{"formula": "slab model of the orthorhombic Pca21 HfO2 (100) surface (free-standing, 6 cation layers)", "case": "25 Å² surface cell with 2 O chemisorbed on each side in a peroxide configuration, polar along [001]", "xc": "r2SCAN+rVV10", "remark": "not checked against measurements; the k-mesh can miss a band edge", "electron affinity from the bulk CBM, averaged over both surfaces [eV]": 4.14}
{"formula": "gas-phase reaction ZnMe(NEt2) → ZnMe + NEt2", "xc": "a collision-limit estimate on ωB97M-V//PBE0-D3(BJ)", "remark": "not checked against measurements", "log10 k∞ (s⁻¹), upper bound, 200 °C": -14.2, "log10 k∞ (s⁻¹), upper bound, 300 °C": -8.4, "log10 k∞ (s⁻¹), upper bound, 400 °C": -4.4}
{"formula": "rhombohedral GaInZnO4", "sg": "R3m", "case": "Sc dopant on a Zn site, atoms exchanged with reservoirs of the pure elements", "xc": "rev-vdW-DF2 with HSE06 band edges", "remark": "not checked against measurements", "defect formation energy at mid-gap [eV]": -5.82, "preferred defect charge q with the electron chemical potential at mid-gap [e]": 1}
{"formula": "near-interface V_O, a-Al2O3 on bixbyite In2O3(001)", "case": "5.1 Å into the amorphous Al2O3 from interface 2, total charge 0, reaction: the O vacancy + H2 → 2 H on its cations", "xc": "HISS", "remark": "one path at one site in one model; not checked against measurements", "final-state energy on the reaction path, measured from the unreacted neutral site and isolated H2 [eV]": -1.12}
{"formula": "orthorhombic Pca21 ZrO2 in which Ce occupies 12.5% of the cation sites as a cluster of neighbouring dopants", "case": "no external stress, supercell composition Zr28Ce4O64", "xc": "DFT (r2SCAN)", "orientationally averaged static dielectric constant, clamped cell": 28.9, "long-axis (a) static dielectric constant, strain-clamped": 23.9, "static dielectric constant along b at fixed strain": 30.4, "εc at fixed strain (static, polar axis)": 32.5}
{"formula": "an isolated pair of neutral Al and Ga atoms", "case": "lowest electronic state found, relative to the separate atoms", "xc": "scalar-relativistic MP2", "remark": "not checked against measurements", "interaction energy at a separation of 1.8 Å [eV]": 1.520, "interaction energy at a separation of 2 Å [eV]": -0.349, "interaction energy at a separation of 2.2 Å [eV]": -1.098}
{"formula": "Ga dangling bond (backed by two As and one O) with added Cl near the interface of Al2O3 on Ga-terminated GaAs(001)", "case": "interface 2: GaAs(001)/Al2O3, lower GaAs face, cation termination, 0.5 Å into GaAs", "xc": "hybrid DFT (HSE06)", "remark": "one site in one model", "total spin magnetization in charge state 0 [μ_B]": 0.00, "d_min of the Cl atom (bond to Ga, q = 0) [Å]": 2.219, "Q(Cl) from IAO analysis, charge state 0 [e]": -0.23}
{"formula": "elementary step MoO(OH)* + * → MoO* + OH* on tetragonal MoSi2(112) with Si termination", "xc": "RPBE//rev-vdW-DF2", "activation energy from the adsorbed reactant [eV]": 0.90}
{"formula": "wurtzite AlN", "case": "Si dopant on a N site, +1 charge state, spin-1, near-Cs symmetry", "xc": "r2SCAN on HSE06 geometries", "sum of Al atomic spin populations [electrons]": 0.44, "sum of N atomic spin populations [electrons]": 0.61, "sum of Si atomic spin populations [electrons]": 0.95}
{"formula": "reaction Ir(Me-amd)(CO)2* → Ir(CH3NC(CH3)NCH2)(CO)2* + H* on Al/Ir-terminated IrAl(110)", "case": "Me-amd: N,N'-dimethylacetamidinate", "xc": "harmonic transition-state theory on RPBE//rev-vdW-DF2", "log10 of the forward rate coefficient in s⁻¹ at 200 °C": 9.7, "log10 of the forward rate coefficient in s⁻¹ at 300 °C": 10.5, "log10 of the forward rate coefficient in s⁻¹ at 400 °C": 11.0, "log10(k_rev/s⁻¹) at 300 °C, per site at unit coverages": 7.1, "log10 of the reactive sticking coefficient at 300 °C": -3.0}
{"formula": "reaction Rh(acac)3* + H* → Rh(acac)2* + Hacac* on Rh(111) precovered with 7.6 H per nm²", "case": "1.57 nm² cell, Hacac: acetylacetone (enol), acac: acetylacetonate", "xc": "rev-vdW-DF2", "remark": "this method missed its lab check on clean surfaces' barriers; the barrier may be too high, as the path starts above the reactants' lowest state; DFT didn't follow the whole path", "transition-state energy relative to the separately adsorbed reactants [eV]": 1.93}
{"formula": "atomic carbon overlayer on the silicon-terminated (210) face of TiSi (unit cell with b < c < a)", "case": "0.97 nm² of surface per periodic cell", "xc": "RPBE//rev-vdW-DF2", "remark": "not checked against measurements; the surface itself rearranges", "mean reaction energy per adsorbate for forming the adlayer from CH4(g) and H2(g), at 4.1 nm⁻² [eV]": 2.42, "mean reaction energy per adsorbate for forming the adlayer from CH4(g) and H2(g), at 6.2 nm⁻² [eV]": 2.39, "mean reaction energy per adsorbate for forming the adlayer from CH4(g) and H2(g), at 8.2 nm⁻² [eV]": 2.41}
{"formula": "ZnO (P63mc) with Al on 2.78% of the Zn sites (1.2×10²¹ cm⁻³)", "case": "periodic array of neutral dopants, at the undoped r2SCAN lattice, no spin-orbit coupling", "xc": "HSE06 on r2SCAN geometries", "remark": "this method missed its lab check", "calculated ΔEg (undoped host, same electron density, jellium background) [eV]": -0.136, "blue shift of the absorption edge of the undoped host at the same electron concentration in jellium [eV]": 1.223, "conductivity effective mass of the undoped host with an equal electron concentration in jellium [m₀]": 0.437, "unscreened Drude plasma energy with the dopants replaced by jellium at the same free-electron density [eV]": 1.93}
{"formula": "gas-phase dissociative ionization e⁻ + GeH(NMe2) → GeH + NMe2⁺ + 2 e⁻", "xc": "CCSD(T)//ωB97X-D3(BJ)", "remark": "not checked against measurements; a ground state's spin is unsure; the ion is taken intact, though it has a lower isomer", "reaction threshold energy from thermochemistry at 0 K [eV]": 12.35}
{"formula": "single interstitial Zn atom in a-SiO2", "case": "q = 0 e, averaged over the simulation cells", "xc": "PBEsol on r2SCAN geometries", "remark": "not checked against measurements; a learned potential made the glass", "Em for migration 10 Å away from the lowest-energy site [eV]": 0.88}
{"formula": "α-AlF3(01-12) plus one AlF3 unit", "case": "ligand transfer F* + AlCl(CH3)2 → CH3* + AlFCl(CH3), which hands CH3 to the added Al atom (originally bonded to 5 F), simulation cell with a 1.92 nm² cross-section parallel to the surface", "xc": "ωB97M-V//r2SCAN+rVV10", "remark": "r2SCAN+rVV10 missed its lab check on barriers; a higher saddle may lie on the way; the barrier may be largely the molecule's release from another site", "E(TS) − E(adsorbed state) [eV]": 1.92, "transition-state energy relative to the separated reactants [eV]": -0.29, "reverse activation energy from the adsorbed products [eV]": 0.19, "effective activation energy Ea,eff (largest uphill climb from any state to a later one, desorption included) [eV]": 2.03}